Computed values

1. Ta2NbCN2 (space group Cm): GGA-PBE formation enthalpy -0.9 eV/atom
2. cristobalite-type BPO4 (space group I-4): SevenNet-0+D3(BJ) (machine-learned potential) formation enthalpy -2.4 eV/atom
3. ZrGeO4 (space group P4/nbm, no. 125): GGA-PBEsol formation enthalpy -2.6 eV/atom
4. ordered KTa0.5Nb0.5O3 (space group Fm-3m, no. 225): GGA-PBE formation enthalpy -2.6 eV/atom
5. Au5Ba (space group P6/mmm, no. 191): revPBE (remark: doubtful: it includes the strain energy of another functional's geometry) formation enthalpy -0.4 eV/atom
6. TiRu2SrO6 (space group P4/mmm, no. 123): LDA (remark: doubtful: it includes the strain energy of another functional's geometry) formation enthalpy -1.7 eV/atom
7. Al2GaAs2Sb (space group P3m1, no. 156): PBEsol+D3(BJ) (remark: doubtful: it includes the strain energy of another functional's geometry) formation enthalpy -0.2 eV/atom
8. ordered Sr0.5Ba0.5ZrO3 (space group P4/mmm, no. 123): PW91 (remark: doubtful: it includes the strain energy of another functional's geometry) formation enthalpy -3.4 eV/atom
9. Er4NiGa12 (space group Im-3m): GGA-PBE formation enthalpy -0.5 eV/atom
10. Pt4LuP2 (space group P42/mnm, no. 136): GGA-PBEsol formation enthalpy -0.8 eV/atom
11. Ga3AlP3Sb (space group Pmm2): PBE+D2 (remark: doubtful: it includes the strain energy of another functional's geometry) formation enthalpy -0.3 eV/atom
12. CsPbI2Br perovskite (space group P4/mmm): revPBE+D3(BJ) formation enthalpy -1.6 eV/atom